Calculated properties

Q: What does GGA-PBEsol give for tetragonal ordered Sn0.5Ge0.5Se2 [P-42c]?
A: The lattice constant a is 5.840 angstrom, the c-axis length is 9.928 angstrom, the mass per unit volume is 4.976 g/cc, the ⟨dNN⟩ is 2.405 angstrom and the mean bond length at the Se site for 2-fold coordination is 2.468 angstrom.

Task: estimate the r2SCAN meta-GGA result for Li2BaAsP [I4mm].
Answer: lattice constant a 4.496 angstrom, mass per unit volume 4.073 g/cc and ⟨dNN⟩ 2.694 angstrom